Computed values

At the r2SCAN+rVV10 level, a free-standing (110) film of 6 cation layers cut from tetragonal (P42/nmc) HfO2 (indexed on a 3.6 × 3.6 × 5.2 Å cell, with 2 H2O taken up on each face per 26 Å² cell) (remark: not checked against measurements; it may have no barrier to the lower form; the bare film was held to its symmetry; sensitive to the arrangement of H; only metastable) shows a change in ionisation energy from the bare film (from the bulk band edge, mean of both faces) of -2.35 eV. According to one-shot HSE06 on r2SCAN+rVV10 orbitals and geometries, an m-ZrO$_{2}$ (010) slab in vacuum (P21/c, 6 cation layers) (with 2 HCl taken up on each face per 27 Å² cell) (remark: not checked against measurements; sensitive to the arrangement of H) has a change in ionisation energy from the bare film (from the bulk band edge, mean of both faces) of 0.45 eV. According to one-shot HSE06 on r2SCAN+rVV10 orbitals and geometries, a free-standing (110) film of 8 cation layers cut from polar orthorhombic (Pca21) Hf0.5Zr0.5O2 (polar axis c, Hf and Zr in alternate planes, with 3 H2O taken up on each face per 37 Å² cell) (remark: not checked against measurements; sensitive to the arrangement of H) has a change in ionisation energy from the bare film (from the bulk band edge, mean of both faces) of -0.31 eV.